TiMoN₂ (space group P6₃/mmc), point defect W(Mo), 1 out of 8 / PBE / substitution energy 0.2 eV
MgCu2-type BaPd₂, point defect Pt(Pd), 1 out of 16 / r2SCAN / substitution energy -0.4 eV
SnOS (space group P2₁3), point defect Sc(Sn), 1 out of 8 / PBEsol / substitution energy -3.6 eV
Be8Cu2MgCd (space group P-4m2), Ni substituting for Cu, 1 in 8 / PBE (remark: doubtful) / substitution energy -1.0 eV